DFT results

formula	case	method	remark	activation energy from the adsorbed state [eV]	ETS relative to separated reactants [eV]	ΔE‡_rev [eV]	effective energy barrier (largest climb from any state to any later state on the path) [eV]
H-covered Si(001)-(2×1) with rebonded SB step edges, apart from the reacting sites	reaction C2H2(g) → C2H2* (addition to dangling bonds; one C atom bonds to each site) at two neighbouring rebonded atoms at a step's foot (bare Si and bare Si), 4.73 nm² supercell	RPBE//r²SCAN+rVV10	r2SCAN+rVV10 missed its lab check on barriers; a barrierless path may exist	-0.05	-0.61	2.24	0.00